Task: estimate the TM result for a Nb-on-W substitution in Ta$_3$W$_2$ in I4/mmm (substitution level 1/10).
Answer: electronic DOS in a window of about ±0.4 eV centered on the Fermi energy 0.971 states/eV per atom

Q: What does MS-PBEl give for MgLa$_2$Y in I$\bar{4}$m2?
A: The electronic DOS in a window of about ±0.4 eV centered on the Fermi energy is 1.481 states/eV per atom.

Task: estimate the SG4 result for a neutral Ca self-interstitial in CaPd$_2$Ga$_3$ in P6/mmm (supercell size: 36 atoms).
Answer: electronic DOS in a window of about ±0.4 eV centered on the Fermi energy 0.427 states/eV per atom

Q: What does HSE06 give for Ta$_5$Mo$_4$ in P$\bar{3}$m1?
A: The electronic DOS in a window of about ±0.4 eV centered on the Fermi energy is 0.681 states/eV per atom.